Calculated properties

Formula	Space group	System	Method	Remark	Distance from H to Se (the nearest Se) [Å]	Distance from H to Zn (the nearest Zn) [Å]	Distance from H to Zn (the 2nd to 4th nearest Zn) [Å]
zinc-blende ZnSe	F-43m, no. 216	hydrogen interstitial defect, charge +1	HSE06	its small supercell probably lowers the symmetry	1.46	2.16	3.17